Computed values

crystal & space group & system & functional & remark & ionization potential [eV] \\
\hline
Ga$_2$TeSe & P-3m1 & atomically thin sheet, 2L & PBE0@PBE & - & 6.07 \\
cadmium zinc selenide (CdZnSe$_2$) & P3m1 & (11-20) facet, d$_{slab}$ = 4.1 Å & r2SCAN+D4 & - & 6.16 \\
Al5GaSe6 & - & sheet & r²SCAN & doubtful & 5.98 \\
(11-20)-oriented AlGaPSb surface & P3m1 & d$_{slab}$ = 8.3 Å & HSE06 & - & 5.46 \\